DFT results

CsTiTe2 (C2/c) by DFT (PBEsol) -> shear modulus (Hill average) 6.13 GPa, Young's modulus (Hill average) 15.89 GPa, largest spin moment on one atom 0.878 μB, Poisson's ratio (Hill average) 0.295, longitudinal speed of sound in a polycrystal 2.152 km/s, transverse speed of sound in a polycrystal 1.160 km/s